Calculated properties

Task: estimate the HSE06 result for vanadium substituting for Cd in rhombohedral CdCN₂ (space group R-3m) (x_V = 12.5%).
Answer: unit-cell edge length a 3.536 angstrom, lattice parameter c 14.45 angstrom, average distance from the dopant site to its 6 nearest neighbors 2.249 angstrom and volumetric strain based on volume per atom -2.188 %

Task: estimate the r²SCAN result for rhombohedral CsSbCl₆ (space group R-3).
Answer: unit-cell edge length a 9.694 angstrom and lattice parameter c 8.980 angstrom